Computed values

## Li2PbO3 (C2/c)
HSE06 results
calculated minimum direct band gap: 2.48 eV

## double perovskite Ba2CaTeO6
r2SCANh results
calculated minimum direct band gap: 5.22 eV
calculated energy gap including spin-orbit interaction: 5.22 eV
volumetric mass density: 6.06 g/cc
formation energy with respect to competing phases: -95 meV atom⁻¹
lab value: density 6.04 g/cm³ (perovskite-type, X-ray density)

## OsSi4As3P (P1)
r2SCAN results
calculated minimum direct band gap: 1.92 eV

## chalcopyrite NaPN2 (I-42d)
r2SCAN+rVV10 results
calculated minimum direct band gap: 5.45 eV

## BaPa2O6 (I4/mmm)
HSE06 results
calculated minimum direct band gap: 3.43 eV

## I-Cu2WSe4
HSE06+D3 results
calculated minimum direct band gap: 2.10 eV
volumetric mass density: 6.68 g/cc

## Na3InF6 (Fm-3m)
HSE06 results
calculated minimum direct band gap: 6.95 eV
volumetric mass density: 3.25 g/cc
formation energy with respect to competing phases: 125 meV atom⁻¹

## Fe2Sn3S6 (P31m)
HSE06 results
calculated minimum direct band gap: 1.66 eV

## Ag2WS4 (I-42m)
HSE06 results
calculated minimum direct band gap: 2.50 eV

## HgSO4 (C2/c)
r2SCANh results
calculated minimum direct band gap: 3.74 eV
volumetric mass density: 6.09 g/cc
formation energy with respect to competing phases: 31 meV atom⁻¹
lab value: HgSO4 (rhombic, Pmn21): density 6.47 g/cm³ (293 K)

## Cu5Ni2O7 (C2/m)
r2SCAN results
calculated minimum direct band gap: 1.03 eV

## CsAlH2 (Cmcm)
HSE06 results
calculated minimum direct band gap: 1.40 eV
volumetric mass density: 2.80 g/cc
formation energy with respect to competing phases: -5 meV atom⁻¹